Crystal, Space group, System, Functional, Remark, Surface energy [J/m2]
orthorhombic CuZn₂Al(100) surface, Pmmn, film thickness 4.3 Å, hybrid DFT (HSE06), doubtful: it includes the strain energy of another functional's geometry, 0.74
monoclinic SrSnS₂(100) surface, P2₁/m, film thickness 8.4 Å, hybrid DFT (HSE06), -, 0.36
orthorhombic Cr₄Ni(001) surface, Fmmm, film thickness 9.9 Å, hybrid DFT (HSE06), doubtful: it includes the strain energy of another functional's geometry, 3.76
monoclinic SrCu₂In₅(010) surface, C2/m, film thickness 7.8 Å, DFT-PBEsol, -, 0.86
V3P, I-4, "(110) surface, 13.1 Å film", optB88-vdW, doubtful: it includes the strain energy of another functional's geometry, 2.26
hexagonal ordered HfAs₀.₅P₀.₅(11-20) surface, P6₃/mmc, film thickness 3.7 Å, hybrid DFT (HSE06), doubtful: it includes the strain energy of another functional's geometry, 1.35
rhombohedral ordered Ga₀.₈Al₀.₂P₀.₆As₀.₄(11-20) surface, R3m, film thickness 3.9 Å, MACE-MPA-0 (machine-learned potential), -, 0.62
PdAg, P-6m2, "(11-20) surface, 8.4 Å film", optB88-vdW, doubtful: it includes the strain energy of another functional's geometry, 1.49